First-principles data

According to HSE06+D3(BJ), KSnFI2 (P21/m) has a bulk modulus B_0 of 18 GPa.